Simulation summary

compound & symmetry & case & method & remark & surface energy γ [J m⁻²] \\
\hline
Ti₂WNi (110) surface & P4/mmm, no. 123 & film thickness 4.4 Å & EAM (force field) & - & 1.78 \\
LaTaN₂O (010) surface & Pbcm, no. 57 & film thickness 11.2 Å & vdW-DF & doubtful: it includes the strain energy of another functional's geometry & 1.41 \\
Nb2CoSi2 & C2/m & (010) surface, 5.5 Å film & r2SCAN+rVV10 & - & 3.15 \\
BaCuMnSe₃ (110) surface & Cmcm, no. 63 & film thickness 11.4 Å & r²SCAN & - & 0.35 \\
Sr₂CaAg₆ (101̄0) surface & P6/mmm, no. 191 & film thickness 14.1 Å & SCAN+rVV10 & doubtful: it includes the strain energy of another functional's geometry & 0.89 \\
Ta5Cu & C2/m & (110) surface, 6.4 Å film & HSE06 & doubtful: it includes the strain energy of another functional's geometry & 2.81 \\
NaLiZnTe₂ (112̄0) surface & P3m1, no. 156 & film thickness 6.6 Å & LDA & doubtful: it includes the strain energy of another functional's geometry & 0.38 \\
CrRh2 & I41/amd & (001) surface, 11.3 Å film & PET-OMat-S (machine-learned potential) & - & 2.52 \\
Ir₃Ge (101) surface & I4/mcm, no. 140 & film thickness 8.8 Å & r2SCAN+SOC & doubtful: it includes the strain energy of another functional's geometry & 2.04 \\
RbHoS₂ (112̄0) surface & R3̄m, no. 166 & film thickness 4.0 Å & r²SCAN & not the ground state & 0.51 \\
GaAl₄N₅ (001) surface & Immm, no. 71 & film thickness 14.4 Å & r²SCAN & - & 3.40 \\
Na₂TiTeO₆ (112̄0) surface & R3̄, no. 148 & film thickness 10.8 Å & HSE06 & - & 1.04 \\
VRuAg₂ (100) surface & P4/nmm, no. 129 & film thickness 8.8 Å & SCAN+rVV10 & doubtful: it includes the strain energy of another functional's geometry & 2.13 \\
Ba₂Ag₃In₆ (101̄0) surface & P6̄2m, no. 189 & film thickness 14.9 Å & r²SCAN & - & 0.62 \\
NbVB (100) surface & I4/mmm, no. 139 & film thickness 8.2 Å & HSE06 & doubtful: it includes the strain energy of another functional's geometry & 3.59 \\
Pt₂AgGa₂ (100) surface & P4/mbm, no. 127 & film thickness 7.4 Å & PBEsol & - & 1.58 \\
zirconium(IV) sulfide (100) surface & P2₁/m, no. 11 & film thickness 9.6 Å & r2SCAN+rVV10 & - & 0.40 \\
Ta₄Al₂CN (112̄0) surface & P3̄m1, no. 164 & film thickness 4.5 Å & HISS & doubtful: it includes the strain energy of another functional's geometry & 2.70 \\
Cd4ZnSe2Te3 & Imm2 & (010) surface, 6.6 Å film & optB88-vdW & doubtful: it includes the strain energy of another functional's geometry & 0.43 \\
RhCo5Ni2 & Pmmn & (100) surface, 4.0 Å film & r²SCAN & doubtful: it includes the strain energy of another functional's geometry & 2.15 \\
Au2SnBi2 & P21/m & (010) surface, 6.5 Å film & r2SCAN+SOC & doubtful: it includes the strain energy of another functional's geometry & 0.39 \\
SrMgLaIn & F-43m & (110) surface, 11.2 Å film & HSE06 & doubtful: it includes the strain energy of another functional's geometry & 0.69 \\
AlNbC₂ (112̄0) surface & R3̄m, no. 166 & film thickness 4.7 Å & WC & doubtful: it includes the strain energy of another functional's geometry & 3.10 \\
Ca₂LaIr (010) surface & Pnma, no. 62 & film thickness 9.6 Å & HSE06 & doubtful: it includes the strain energy of another functional's geometry & 0.53 \\